Crystal, Space group, System, Theory, Remark, Result
Ag3Zn2F8, #12, -, r²SCAN, "has imaginary modes; may be too low, without LO-TO splitting", highest phonon frequency ω_max 441 cm-1
LaNiSb, P63/mmc, -, r²SCAN, -, "pressure dependence ∂νi/∂P of the highest-frequency vibration 4.3 cm-1/GPa; Grüneisen parameter of the highest-frequency mode 1.71; lowest mode Grüneisen parameter γi, excluding modes below 50 cm-1 0.1; bulk modulus B 85 GPa"
GeAsP, #4, free holes, r2SCAN + SOC, "The undoped crystal's own electrons and holes change the coefficient by 10 μV/K or more up to 10¹⁸ per cm³ at 900 K, and the second set's often at heavier doping and lower temperature too. Those values hang on the gap, and on giving electrons and holes the same relaxation time. r2SCAN usually makes a gap too narrow. HSE06 gives these bands a gap of 1.42 eV", (PF/τ)_max (300 K) 20 ×10¹⁰ W/(m K² s); (PF/τ)_max (600 K) 52 ×10¹⁰ W/(m K² s); (PF/τ)_max (900 K) 87 ×10¹⁰ W/(m K² s)
Cs2Se, Pnma, at 300 K, r2SCAN+rVV10, -, lattice component of thermal conductivity (κl) 0.42 W m⁻¹ K⁻¹; lattice contribution to thermal conductivity in the isotopically pure limit 0.42 W m⁻¹ K⁻¹; lattice thermal conductivity κL for 100 nm grains 0.38 W m⁻¹ K⁻¹; thermal diffusivity of the lattice 0.43 mm²/s; CV 0.96 MJ/(m³ K); Cv-weighted anharmonic phonon linewidth as % of frequency 6.9
Zn2SnTe4, #111, free holes, r2SCAN + SOC, "The undoped crystal's own electrons and holes change the coefficient by 10 μV/K or more up to 10¹⁹ per cm³ at 300 K, up to 10²⁰ at 600 K and up to 10²⁰ at 900 K, and the second set's often at heavier doping and lower temperature too. Those values, of which some even have their sign reversed, hang on the gap, and on giving electrons and holes the same relaxation time. r2SCAN usually makes a gap too narrow. HSE06 gives these bands a gap of 0.19 eV", (PF/τ)_max (300 K) 5.8 ×10¹⁰ W/(m K² s); (PF/τ)_max (600 K) 23 ×10¹⁰ W/(m K² s); (PF/τ)_max (900 K) 43 ×10¹⁰ W/(m K² s)
Zn2InSbO6, #146, free holes, r2SCAN + SOC, -, (PF/τ)_max (300 K) 21 ×10¹⁰ W/(m K² s); (PF/τ)_max (600 K) 31 ×10¹⁰ W/(m K² s); (PF/τ)_max (900 K) 31 ×10¹⁰ W/(m K² s)
monoclinic KGdW2O8, -, -, r²SCAN, -, rms vibrational amplitude of potassium along a single axis at T = 298 K 0.128 angstrom; rms vibrational amplitude of gadolinium along a single axis at T = 298 K 0.069 angstrom; rms vibrational amplitude of tungsten along a single axis at T = 298 K 0.065 angstrom; rms vibrational amplitude of oxygen along a single axis at T = 298 K 0.091 angstrom
CaZr(AsO4)2, #119, -, r²SCAN, -, optical permittivity ε_opt 3.63; ionic permittivity 7.85; refraction index 1.91; birefringence δ 0.160; reflectivity below the band gap 0.097; electronic polarizability αe 16.6 Å³ per formula unit